DFT results

r²SCAN ΔSCF on r²SCAN+rVV10 geometries run on hydroxylated monoclinic ZrO2 (-111) facet with 4.5 μ-OH groups per nm², Zr atom (bonded to 4 N, and to 2 O of the surface) of intact adsorbed Zr(NEtMe)4, surface coverage 0.75 nm⁻² (remark: not checked against measurements; a bond of the surface opens; less sure for a transition metal in a compound) finished: core-level Zr 3d5/2 binding-energy shift (relative to Zr bonded to 4 N in gaseous Zr(NEtMe)4) = 0.58 eV, initial-state part of the Zr 3d5/2 shift (relative to Zr bonded to 4 N in gaseous Zr(NEtMe)4) = 1.62 eV, final-state (screening) part of the Zr 3d5/2 shift (relative to Zr bonded to 4 N in gaseous Zr(NEtMe)4) = -1.04 eV